First-principles data

crystal  symmetry  theory  result
InY3  Immm, orthorhombic  DFT-r2SCAN  energy of formation -0.33 eV/atom
NaGa2I3  I4/mmm  r²SCAN+rVV10  mean Bader basin volume (Na) 10.3 Å³; mean Bader basin volume (Ga) 24.2 Å³; mean Bader basin volume (I) 48.4 Å³
InO8P2Sr  C2/m, monoclinic  DFT-HSE06  sizes of the largest moments within atomic spheres (O) 0.15 μB
NaAgCaBr4  Imma  r²SCAN+rVV10  mean Bader basin volume (Na) 9.2 Å³; mean Bader basin volume (Ag) 25.1 Å³; mean Bader basin volume (Ca) 13.8 Å³; mean Bader basin volume (Br) 39.9 Å³
B5CaF3O7  Cmc21, orthorhombic  r²SCAN with spin–orbit coupling  valence spin splitting 0.00 meV; conduction spin splitting 0.00 meV
BaH2O14Se4V2  P21/c, monoclinic  r²SCAN+U  volume 13.2 Å³/atom
CuFrLa2S4  Cmcm, orthorhombic  r²SCAN+rVV10  energy above hull 0.0 meV/atom; density 5.27 g/cm³; formation energy with spin-orbit coupling -1.943 eV/atom
Al2ScY  P4/mmm, tetragonal  DFT-r2SCAN  electrons per atom (filled shells, Y 4d) 2.3; band centre from the Fermi level (filled shells, Y 4d) -2.13 eV; electrons per atom (filled shells, Sc 3d) 1.9; band centre from the Fermi level (filled shells, Sc 3d) -1.89 eV; electrons per atom (filled shells, Al 3p) 2.3; band centre from the Fermi level (filled shells, Al 3p) -2.53 eV